Crystal  Symmetry  Case  Method  Distance between the Ta-N neighbours that the load stretches most (at 0% shear strain) [Å]  Distance between the Ta-N neighbours that the load stretches most (at 1.4% shear strain) [Å]  Distance between the Ta-N neighbours that the load stretches most (at 3.5% shear strain) [Å]  Distance between the Ta-N neighbours that the load stretches most (at 7% shear strain) [Å]  Distance between the Ta-N neighbours that the load stretches most (at 10.5% shear strain) [Å]  Distance between the Ta-N neighbours that the load stretches most (at 14% shear strain) [Å]
tantalum(III) nitride (TaN)  P-6m2, hexagonal  WC-type, (10-10)[-12-10] shear, other stress components relaxed  r²SCAN  2.226  2.233  2.243  2.261  2.278  2.295